Simulation summary

crystal; symmetry; case; theory; remark; result
Cu2InCrO4; P-3m1; at a temperature of 300 K; r2SCAN+U; -; "cubic force at classical thermal amplitudes (% of harmonic) 18; four-phonon scattering as a percentage of all scattering of heat-carrying phonons 12; 100 × κ_C/(κ_P + κ_C) 0.00"
MgGaVO4; P4_122; at a temperature of 300 K; r2SCAN+U; -; "median mean free path of heat-carrying phonons 160 nm; median phonon group velocity (heat-carrying modes) 4.3 km s⁻¹; median lifetime of heat-carrying phonons 34 ps"
AgRhS2; P2_1/m; electrons; HSE06 + spin-orbit coupling; -; "maximum power factor divided by relaxation time at room temperature 14 ×10¹⁰ W/(m K² s); maximum power factor divided by relaxation time at 600 K 40 ×10¹⁰ W/(m K² s); maximum power factor divided by relaxation time at 900 K 71 ×10¹⁰ W/(m K² s)"
Al2SeO6; Pnnm; at a temperature of 300 K; DFT-r2SCAN; -; "single-grain lattice thermal conductivity κ_l (a axis, 100 nm grain) 10 W/m-K; intragrain lattice thermal conductivity along b for a grain size of 100 nm 18 W/m-K; single-grain lattice thermal conductivity κ_l (c axis, 100 nm grain) 16 W/m-K"
Rb2UO4; I4/mmm; at a temperature of 300 K; DFT-r2SCAN; -; "κ_lat 3.4 W/m-K; lattice thermal conductivity without isotope scattering 3.5 W/m-K; lattice thermal conductivity at a grain size of 100 nm 2.9 W/m-K; lattice thermal diffusivity (D_lat) 1.8 mm²/s; volumetric heat capacity at constant volume 1.89 MJ/(m³ K); heat-capacity-weighted relative anharmonic linewidth (% of phonon frequency) 3.2"
Lu4Zr3O12; P-1; at a temperature of 300 K; DFT-r2SCAN; -; "a-axis lattice thermal conductivity 4.7 W/m-K; lattice thermal conductivity along the b axis 5.4 W/m-K; lattice thermal conductivity along [001] 4.4 W/m-K"
SrMnRhO6; P312; at a temperature of 300 K; DFT-r2SCAN; -; "frequency at which the normalised accumulated lattice thermal conductivity for 100 nm crystallites reaches 50% 87 cm⁻¹; frequency at which the normalised accumulated lattice thermal conductivity for 100 nm crystallites reaches 90% 296 cm⁻¹"
Sr2ZnAsP; Cmc2_1; -; r2SCAN+rVV10 and r2SCAN; -; "effective e_33 along the optimum direction 0.96 C/m²; max. longitudinal piezo coefficient d 62.7 pC/N; maximum shear piezoelectric coefficient d 117 pC/N; magnitude of the piezoelectric charge constant under hydrostatic pressure 7.8 pC/N; maximum longitudinal piezoelectric voltage coefficient g_33* 178 mV m/N; largest squared thickness coupling factor 8.0 %"
CuSnF5; C2/c; -; DFT-r2SCAN; may be too low, without LO-TO splitting; frequency of the highest phonon mode 584 cm⁻¹
BaSr2Te3; P-3m1; electrons; r2SCAN + spin-orbit coupling; -; "Seebeck coefficient at 900 K and a carrier concentration of 1e+18 cm⁻³ -628 μV/K; Seebeck coefficient at 900 K and a carrier concentration of 1e+19 cm⁻³ -431 μV/K; Seebeck coefficient at 900 K and a carrier concentration of 1e+20 cm⁻³ -238 μV/K; Seebeck coefficient at 900 K and a carrier concentration of 1e+21 cm⁻³ -78 μV/K"
LiYP4O12; C2/c; -; DFT-r2SCAN; -; "pressure shift rate of the highest-frequency vibrational mode 4.0 cm-1/GPa; Gruneisen parameter of the highest phonon mode 0.18; minimum of −∂ln ω_i/∂ln V over modes with ω_i ≥ 50 cm-1 -0.1; bulk modulus (K) 59 GPa"
Mg2FeRuO6; R3; -; r2SCAN+U; -; volume per atom 10.2 A^3/atom
InGa2N3; Cc; -; DFT-r2SCAN; -; ε(0) 11.3
KYO2; R-3m; -; DFT-r2SCAN; -; "convex hull distance ΔE_hull 0.0 meV atom⁻¹; cohesive energy 5.68 eV per atom; mass density 4.15 g/cc"
MgInAlO4; P4_122; at a temperature of 300 K; DFT-r2SCAN; -; "single-grain lattice thermal conductivity κ_l (a axis, 100 nm grain) 9.0 W/m-K; intragrain lattice thermal conductivity along b for a grain size of 100 nm 9.0 W/m-K; single-grain lattice thermal conductivity κ_l (c axis, 100 nm grain) 9.6 W/m-K"
CeCuH4; Ama2; at a temperature of 300 K; DFT-r2SCAN; -; "cubic force at classical thermal amplitudes (% of harmonic) 26; four-phonon scattering as a percentage of all scattering of heat-carrying phonons 5; 100 × κ_C/(κ_P + κ_C) 3"
Cs2Cd(SeO3)2; R-3m; holes; r2SCAN + spin-orbit coupling; The holes are so heavy that they may hop rather than move in bands, which the calculation assumes; "Seebeck coefficient at 900 K and a carrier concentration of 1e+18 cm⁻³ 890 μV/K; Seebeck coefficient at 900 K and a carrier concentration of 1e+19 cm⁻³ 692 μV/K; Seebeck coefficient at 900 K and a carrier concentration of 1e+20 cm⁻³ 493 μV/K; Seebeck coefficient at 900 K and a carrier concentration of 1e+21 cm⁻³ 293 μV/K"
ordered Sb2Se2.25S0.75; P-1; -; r2SCAN+rVV10 and r2SCAN; -; mean polar LO phonon energy 19 meV
ScVSbO6; C2/c; -; r2SCAN+U; -; "mean onsite force constant of the scandium atoms 177 N/m; mean onsite force constant of the vanadium atoms 378 N/m; mean onsite force constant of the antimony atoms 577 N/m; mean onsite force constant of the oxygen atoms 222 N/m"
half-Heusler TiIrSb; -; -; r2SCAN + spin-orbit coupling; The undoped crystal's own electrons and holes change the coefficient by 10 μV/K or more up to 10¹⁹ per cm³ at 900 K, and the second set's often at heavier doping and lower temperature too. Those values hang on the gap, and on giving electrons and holes the same relaxation time. HSE06 gives these bands a gap of 1.59 eV; "n_i(600 K) 1.8e+16 per cm³; n_i(900 K) 9e+17 per cm³"
MnGaAlO4; Cmcm; at a temperature of 600 K; r2SCAN+U; -; "median phonon group velocity (heat-carrying modes, κ_max direction) 3.5 km s⁻¹; τ_median of heat carriers along the axis of largest κ 3.3 ps"
KCd(NO2)3; R3; -; DFT-r2SCAN; -; "dominant Raman mode frequency 130 cm⁻¹; percentage contribution of the strongest mode to the total integrated Raman intensity 14; Raman scattering efficiency S of the strongest mode 84 ×10⁻⁹ per cm per sr; differential Raman cross section per unit volume summed over all lines 620 ×10⁻⁹ per cm per sr; average electronic dielectric constant 2.72"
Zn2Sn2As3P; C2; at a temperature of 600 K; r2SCAN+rVV10; -; "cubic force at classical thermal amplitudes (% of harmonic) 25; four-phonon scattering as a percentage of all scattering of heat-carrying phonons 18; 100 × κ_C/(κ_P + κ_C) 2"
Sc2S3; P-3m1; at a temperature of 300 K; r2SCAN+rVV10; -; "median group velocity of heat-carrying phonons along the direction of lowest thermal conductivity 2.7 km s⁻¹; median τ of heat-carrying phonons along the direction of lowest κ 70 ps"